Simulation summary

formula, space group, functional, remark, top zone-centre optical mode [cm⁻¹]
Hf4GaGeC2, P-6m2, PBEsol, without LO-TO splitting, 606